Computed values

Compound & Symmetry & Case & Method & Work function φ [eV] \\
\hline
Bi4 In4 K3(11$\bar{3}$) slab & C2/m, monoclinic & - & r2SCAN+rVV10 & 3.66 \\
Ga2 Mg7 Pd2(11$\bar{1}$) slab & C2/m, monoclinic & - & DFT (r2SCAN) & 3.79 \\
Cd1 In5 Mg2(201) slab & Pbam, orthorhombic & - & DFT (r2SCAN) & 3.87 \\
In3 Pd5(100) slab & Pbam, orthorhombic & - & DFT (r2SCAN) & 4.35 \\
Al1 Co3 Fe2(100) slab & Cmmm, orthorhombic & - & DFT (r2SCAN) & 4.89 \\
Ag1 Ga6 Na1(102) slab & P4/mmm, tetragonal & - & DFT (r2SCAN) & 4.22 \\
Si5 Sr4 Zn3(11$\bar{2}$2) slab & P6$_{3}$/mmc, hexagonal & - & DFT (r2SCAN) & 3.25 \\
MnCo2Al4 & R-3m & (01-12) surface & DFT (r2SCAN) & 4.15 \\
Cu3 In1(100) slab & Pmmn, orthorhombic & - & DFT (r2SCAN) & 4.64 \\
B1 Cu1 Rh1(010) slab & Fdd2, orthorhombic & - & DFT (r2SCAN) & 5.14 \\
B1 Nb1 Ta1(001) slab & Cmcm, orthorhombic & - & r2SCAN+rVV10 & 3.76 \\
Cr1 Ti1 V2(013) slab & Immm, orthorhombic & - & DFT (r2SCAN) & 3.76 \\
pyrite-type NiAs2 & Pa-3 & (111) surface, no spin & DFT (r2SCAN) & 4.85 \\
Ba1 Sn2(01$\bar{1}$1) slab & P$\bar{3}$m1, trigonal & - & r2SCAN+rVV10 & 3.74 \\
A15 Mo$_{3}$Si(211) slab & Pm$\bar{3}$n, cubic & - & DFT (r2SCAN) & 4.24 \\
Cu2 La1 Sb2(021) slab & Cmcm, orthorhombic & - & r2SCAN+rVV10 & 4.34 \\
Cu2 Ge1 Se4(100) slab & I$\bar{4}$2m, tetragonal & - & r2SCAN+rVV10 & 4.95 \\
C1 Pt2 Y6(10$\bar{3}$) slab & P2$_{1}$/c, monoclinic & - & DFT (r2SCAN) & 3.14 \\
Mg3 Pd1(11$\bar{2}$0) slab & P6$_{3}$/mmc, hexagonal & - & DFT (r2SCAN) & 3.90 \\
C2 V5(20$\bar{1}$) slab & C2/c, monoclinic & - & DFT (r2SCAN) & 4.32 \\
Cu1 Ho5 S4(310) slab & I4/m, tetragonal & - & DFT (r2SCAN) & 2.87 \\
GeSiTe3 & P-31m & (10-12) surface & DFT (r2SCAN) & 4.86 \\
L10 NiPt(001) slab & - & - & DFT (r2SCAN) & 4.24 \\
Pd2 Pr3 Rh7(10$\bar{1}$1) slab & R$\bar{3}$m, rhombohedral & - & DFT (r2SCAN) & 2.93 \\